DFT-r2SCAN gives Ga3AlSbAs3 (space group Pmm2) (remark: without LO-TO splitting) a highest optical phonon frequency at Γ of 350 cm⁻¹.